compound	symmetry	case	functional	remark	result
ordered ZnSe0.5Te0.5	P3m1	Te_i× defect, 36 atoms/cell	HSE	-	largest atomic shift in the host crystal 1.504 Å
L-Mg2NF	-	(110) slab, 8.9 Å slab	SevenNet-l3i5 (machine-learned potential)	-	surface energy per unit area 1.81 J/m²
YScTa2O8	C2	P_O defect (site 4 of 4), 1 in every 16 substituted	GGA-PBEsol	-	ΔE_sub 7.33 eV
NbRuAu	Cmcm	-	r²SCAN	-	DOS within ~0.2 eV of EF 0.442 states/eV per atom
Co4Pt5Ni	P4/mmm	(110) slab, 5.7 Å slab	EAM (force field)	-	surface energy per unit area 2.53 J/m²
Ta2Si	I4/mcm	Ga_Ta defect, 1 in every 16 substituted	optB88-vdW	-	DOS within ~0.4 eV of EF 0.565 states/eV per atom
Cu2CdSiS2Se2	Fmm2	(110) slab, 5.5 Å slab	GGA-PBEsol	-	calculated band gap Eg 0.96 eV
AlCl3	-	two-dimensional structure	r²SCAN	-	a-axis length 5.962 Å; vertical height h between the lowest and highest atoms 2.653 Å
KFeMo2O8	P-3m1	(10-10) surface, 14.8 Å film	r2SCAN+rVV10	doubtful: it includes the strain energy of another functional's geometry	surface energy per unit area 1.85 J/m²
La2RhAu3Zn4	P-4m2	La_Zn× defect (site 2 of 3), 30 atoms/cell	HISS	-	DOS within ~0.4 eV of EF 0.463 states/eV per atom
Ti2WAl	Fm-3m	Nb_Ti defect, 1 in every 16 substituted	GGA-PBEsol	-	DOS within ~0.4 eV of EF 0.664 states/eV per atom
ordered Mg0.5Zn0.5Se	Pmc21	(010) slab, 7.1 Å slab	WC	-	electron affinity χ 3.66 eV